Task: estimate the DFT code (PBEsol) result for SiC: 4H-SiC with 1 Al and 3 C added, and 3 Si removed, structure ab6eff.
Answer: energy from the start -1.35 eV

Q: What does DFT-PBE give for the (111) face of CeZr3 (Pm-3m, cubic)?
A: The surface energy is 1.2 J/m2.

Q: What does DFT-r2SCAN give for K2VO2(PO4) (Cc, monoclinic)?
A: The energy of formation is -2.5 eV/atom.

Q: What does r2SCAN+rVV10 give for CuNiNb2Se6 (R3m)?
A: The net moment is 0.0 μB/atom.

Q: What does DFT-r2SCAN give for RbLuBeF6 (P21/m)?
A: The volume is 13 Å³/atom.

Task: estimate the r2SCAN+rVV10 result for NaNiP (P4/nmm, tetragonal).
Answer: volume 16 Å³/atom

Q: What does r2SCAN+rVV10 give for CsRbH2 (P4/mmm)?
A: The density is 3.75 g/cm³, the energy above competing phases is 17 meV/atom and the cohesive energy is 1.84 eV/atom.

Task: estimate the DFT-PBE result for V8Pt (P-3m1, trigonal).
Answer: net moment 0.0 μB/atom

Task: estimate the DFT-r2SCAN result for NdCoSi3 (I4mm, tetragonal) (remark: 4f moments left out).
Answer: net moment 0.0 μB/atom

Q: What does DFT-r2SCAN give for LuSc(PO4)2 (I-4m2)?
A: The energy of formation is -3.2 eV/atom.

Q: What does DFT-r2SCAN give for Ra2FeNbO6 (Fm-3m, cubic)?
A: The volume is 14 Å³/atom.

Q: What does VASP (PBEsol with hybrid band edges) give for GaSb with 10^20.4 zinc dopant atoms per cubic centimetre, synthesized at 700 °C with the anion share set to 0.8?
A: The log10 of the holes per cm³ is 20.39, the acceptor level is 0.0107 eV, the log10 of the solubility per cm³ is 20.44 and the supersaturation is -0.0248 eV.